Calculated properties

IrSbS (Pca2₁) was studied in PBEsol, where its lowest Γ-point phonon frequency excluding acoustic modes (imaginary reported as negative) equals 106.8 cm-1 and its relative permittivity ε_r (electronic contribution, averaged over directions) equals 16.27. Within optB88-vdW, LuLaF₆ (P2/m) (remark: doubtful) is found to have a directionally averaged hole effective mass (harmonic mean) of 5.601 m0. Within PBE, Zn2SnGeO6 (R3) (+3% biaxial strain in the (0001) plane, other dimensions held) is found to have a direction-averaged in-plane stress σ_ip (positive for tension) of 11.97 GPa. CuCo2Ni3 (C2/m) was studied in MACE-MPA-0 (machine-learned potential), where its lowest Γ-point phonon frequency excluding acoustic modes (imaginary reported as negative) equals 154.4 cm-1. Within PBEsol, VZrCN (P4/mmm) (remark: doubtful) is found to have a cell volume per atom of 10.7 Å3/atom. Within PET-OMAD-S (machine-learned potential), GeSi9C2 (Cm) (-1.5% biaxial strain in the (010) plane) is found to have a strain energy of 5.123 meV/atom and a direction-averaged in-plane stress σ_ip (positive for tension) of -3.434 GPa. Al₂GaInO₆ (Cm) was studied in PBE+D4, where its effective mass of electrons equals 0.29 m0. Within PBE+D3(BJ), BiSb₃Te₆ (Cm) (+3% biaxial strain in (100), no Poisson relaxation) (remark: doubtful) is found to have an average DOS within approximately ±0.2 eV of the Fermi level of 0.059 states/eV per atom. L12 LuAl3 (Pm-3m) (+2% biaxial strain in the (001) plane) was studied in PBEsol (remark: without LO-TO splitting), where its top zone-centre optical mode equals 280 cm-1. AlCoSm₃S₇ (P6₃) was studied in PBE, where its a-axis length equals 9.698 angstrom and its length of lattice vector c equals 6.205 angstrom. InScSe₂Te (R3m) was studied in MACE-MPA-0 (machine-learned potential) (remark: doubtful: it includes the strain energy of another functional's geometry), where its formation enthalpy equals -0.95 eV per atom. In3Sn (Cmmm) (-0.75% biaxial strain in the (010) plane) was studied in r2SCAN, where its cell volume per atom equals 26.4 Å3/atom. Within rev-vdW-DF2, BP (P63/mmc) (+1% uniaxial strain along [1-100], other dimensions held) is found to have a strain energy of 1.964 meV/atom and a uniaxial tensile stress (negative in compression) of 4.016 GPa. Within HSE06@PBE, a sheet of SnGeS2Se2 is found to have a computed band gap of 0.83 eV. Within SCAN, Al₃CuAg (P3m1) is found to have a computed band gap of 0.00 eV. Within PBEsol, GaAlN₂ (R3m) is found to have a cell volume per atom of 10.9 Å3/atom.